First-principles data

CHCHCHC adsorbed on Ir(111) already carrying 5.8 O adatoms per square nanometre, 1.03 nm² cell | rev-vdW-DF2 | smallest bond length between C of the adsorbate and Ir of the surface 1.96 Å | maximum C-C bond length within the adsorbate 1.45 Å | d(C–H) in the adsorbate 1.10 Å